monoclinic Ba3SrPt4In8 in #8 by SevenNet-l3i5 (machine-learned potential) -> formation energy -0.67 eV/atom
cubic tribarium silicate in #215 by r2SCAN+D3(BJ) -> formation energy -3.12 eV/atom
monoclinic Sr4Pb4Si3Ge in #6 by GGA-PBEsol -> formation energy -0.28 eV/atom
trigonal Pd2AgSn2 in #164 by MS-B86bl (remark: doubtful: it includes the strain energy of another functional's geometry) -> formation energy -0.43 eV/atom
tetragonal ScRhPtIn in #119 by GGA-PBEsol -> formation energy -0.89 eV/atom
orthorhombic Ta5Nb3W8 in #35 by PET-OMAD-S (machine-learned potential) -> formation energy -0.04 eV/atom
cubic CoPTe in #198 by PET-OMat-S (machine-learned potential) -> formation energy -0.29 eV/atom
monoclinic Hg2Zn4S2TeSe3 in #8 by r²SCAN (remark: doubtful: it includes the strain energy of another functional's geometry) -> formation energy -0.59 eV/atom
Y2Pd5Si2 in P4/mmm by MACE-MPA-0 (machine-learned potential) -> formation energy -0.94 eV/atom
ordered inverse spinel magnesium orthotitanate by vdW-DF (remark: doubtful: it includes the strain energy of another functional's geometry) -> formation energy -3.10 eV/atom; vs experiment: Mg2TiO4 (Fd-3m): formation enthalpy = -2164 kJ/mol (298 K)
monoclinic Pb2CdO2I2 in #12, free-standing 2D crystal, 1 layer by r2SCAN+rVV10 -> formation energy -1.14 eV/atom
cubic ScHfRhCo in #216 by GGA-PBEsol -> formation energy -0.64 eV/atom